| Compound | Space group | Case | Theory | Remark | Result |
|---|---|---|---|---|---|
| Cd$_{5}$(BO$_{3}$)$_{3}$Cl | #8 | - | DFT-r2SCAN | signs depend on the cell's orientation | linear EO (Pockels) coefficient r$_{13}$ 2.53 pm/V; linear EO (Pockels) coefficient r$_{11}$ 2.32 pm/V; linear EO (Pockels) coefficient r$_{62}$ 1.96 pm/V; linear EO (Pockels) coefficient r$_{33}$ 1.09 pm/V; linear EO (Pockels) coefficient r$_{31}$ 0.99 pm/V; linear EO (Pockels) coefficient r$_{23}$ 0.77 pm/V |
| Ca3NbO6 | P21/c | - | DFT-r2SCAN | has imaginary modes; without LO-TO splitting | highest-frequency Γ mode without LO–TO splitting 724 1/cm |
| BaNbO$_{2}$N | #99 | - | DFT-r2SCAN | - | high-frequency edge of the phonon DOS 949 1/cm; frequency of the uppermost LO branch as q → 0 922 1/cm; arithmetic mean of the phonon frequencies 320 1/cm; first-moment Debye temperature 615 K; widest gap in the phonon density of states 81 1/cm; zero-point energy 59.6 meV per atom |
| BiGa$_{2}$Se$_{4}$ | #126 | - | r2SCAN and r2SCAN+rVV10 | - | static dielectric constant κ 16.1 |
| Ag$_{3}$TiF$_{7}$ | #160 | conduction electrons | r2SCAN+SOC | - | maximum S²σ/τ at room temperature 3.4 ×10¹⁰ W/(m K² s); maximum S²σ/τ at 600 K 9.0 ×10¹⁰ W/(m K² s); maximum S²σ/τ at 900 K 15 ×10¹⁰ W/(m K² s) |
| PbSbO2Cl | Cmcm | electrons | HSE06+SOC | - | maximum S²σ/τ at room temperature 2.5 ×10¹⁰ W/(m K² s); maximum S²σ/τ at 600 K 6.8 ×10¹⁰ W/(m K² s); maximum S²σ/τ at 900 K 13 ×10¹⁰ W/(m K² s) |
| Ba$_{4}$MnSn$_{3}$O$_{12}$ | #229 | - | r2SCAN+U | - | Ba RMS displacement per axis at 298 K 0.070 Å; Mn RMS displacement per axis at 298 K 0.056 Å; Sn RMS displacement per axis at 298 K 0.050 Å; O RMS displacement per axis at 298 K 0.083 Å |
| Li3VO4·8H2O | P1 | electrons | HSE06+SOC | The electrons are so heavy that they may hop rather than move in bands, which the calculation assumes | thermoelectric power (TEP) at room temperature with doping of 1e+18 per cubic centimetre -805 uV/K; thermoelectric power (TEP) at room temperature with doping of 1e+19 per cubic centimetre -607 uV/K; thermoelectric power (TEP) at room temperature with doping of 1e+20 per cubic centimetre -408 uV/K; thermoelectric power (TEP) at room temperature with doping of 1e+21 per cubic centimetre -207 uV/K |
| BaCo2V2O8 | I41/acd | - | r2SCAN+U and HSE06 | - | static dielectric constant κ 13.1 |
| BaSrGe | #62 | conduction electrons | HSE06+SOC | - | thermoelectric power (TEP) at 900 K with doping of 1e+18 per cubic centimetre -115 uV/K; thermoelectric power (TEP) at 900 K with doping of 1e+19 per cubic centimetre -226 uV/K; thermoelectric power (TEP) at 900 K with doping of 1e+20 per cubic centimetre -132 uV/K |
| cesium magnesium chloride | #194 | absolute temperature 300 K | r2SCAN+rVV10 | - | median mean free path Λ of thermal energy carriers 6.3 nm; median heat-carrier speed 2.5 km/s; median relaxation time τ of the heat carriers 2.0 ps |
| aragonite-type europium(II) carbonate | - | - | DFT-r2SCAN | - | square root of the a-axis mean-square displacement of O at 298 K 0.124 Å; root-mean-square displacement of oxygen atoms along b at 298 K 0.097 Å; root-mean-square displacement of oxygen along the c axis at 298 K 0.102 Å |
| Gd$_{2}$GeCl$_{2}$ | #164 | absolute temperature 600 K | r2SCAN+rVV10 | - | a-axis κ$_{ph}$ within one 100 nm crystallite 3.1 W/m-K; b-axis κ$_{ph}$ within one 100 nm crystallite 3.1 W/m-K; κ$_{L}$ ∥ c (within one 100 nm grain) 0.36 W/m-K |
| ZnNi$_{2}$F$_{6}$ | #136 | - | r2SCAN+U | - | formation enthalpy -2.41 eV per atom |
| Ca2Mn3O8 | C2/m | at 300 K | r2SCAN+U | - | a-axis lattice thermal conductivity 13 W/m-K; LTC along the b-axis 19 W/m-K; κ$_{L}$ along c 21 W/m-K |
| Zn$_{4}$Se$_{3}$S | #215 | - | DFT-r2SCAN | - | F$_{vib}$ including zero-point energy at 50 K 31 meV per atom; F$_{vib}$ including zero-point energy at 100 K 26 meV per atom; F$_{vib}$ including zero-point energy at 200 K 7 meV per atom; F$_{vib}$ including zero-point energy at 298 K -24 meV per atom; F$_{vib}$ including zero-point energy at 600 K -161 meV per atom; F$_{vib}$ including zero-point energy at 1000 K -401 meV per atom |